α-quartz SiO2(10-10) with 7.6 vicinal silanols per nm², band of the torsion of OH bonded to Si (mixed with the motion of the slab's own bonds; skeletal bend at Si bonded to four O; 5 modes per cell), 1.3 nm² cell
functional: r2SCAN+rVV10
remark: less sure, as it couples to atoms that were held
portion of the band attributable to the stated motion: 46 %